crystal  space group  case  functional  remark  result
bixbyite In2O3  Ia-3  Si on In's site next to interstitial O, charge -1, C1 symmetry, atom: the defect's O, with 1 Si, 3 In and 6 O as neighbours  DFT (r2SCAN)  further local modes may be missing  on-site IFC along the stiffest principal axis (rest of the lattice fixed) 41.8 eV/Å²; intermediate principal value of the onsite force-constant tensor Φ_ii (all other atoms clamped) 14.5 eV/Å²; minimum principal value of the onsite force-constant tensor Φ_ii (all other atoms clamped) 8.18 eV/Å²
4H-SiC  P63mc  Sc on Si's site next to interstitial O, 4H polytype, charge +1, spin 1, on the quasi-cubic site of Si, about C1 symmetry, nucleus: C with 3 Si at 1.82 to 1.85 Å and 1 Sc at 2.08 Å, 3.58 Å from the atom with the most spin  DD-PBE0 on HSE06 geometries  the ground state is unsure  ¹³C Fermi contact term a 4.06 MHz; b(¹³C) (where A∥ = a + 2b) 6.47 MHz; Voronoi spin population of the atom 0.125 electrons
the aqueous cleavage of the Si-Ge bond of SiH2-Ge on an edge of a ten-atom cage cut from silicon and capped with H, as on a (100) face, with Si elsewhere (a cluster model of SiGe) by F⁻  -  3 further explicit waters, etchant at 1 mol/L, associative path  ωB97M-V/SMD//B3LYP-D4  this method missed its lab check; no saddle was found, so a constrained structure stands in for it  E_el(TS2, Si–Ge cleavage) − E_el(separated reactants) -0.9 kJ/mol
non-crystalline In-Zn oxide of metal composition In:Zn = 1:1  -  O atom (bonded to 1 In and 3 Zn; 2.95 Å from the defect) at an O vacancy holding one H (charge -1; as H on metal; the missing O was bonded to 1 In and 2 Zn; nearest metals Zn at 1.7 Å, Zn at 1.9 Å, In at 2.1 Å, Zn at 3.3 Å and Zn at 3.5 Å)  DFT (r2SCAN)  such values missed their lab check; a learned potential made the glass; it may ionize in a larger cell; metals trap two of the electrons, and in HSE06 such forms are almost never as stable as charge +1  ¹⁷O quadrupolar coupling constant C_Q -2.14 MHz; electric field gradient asymmetry parameter 0.53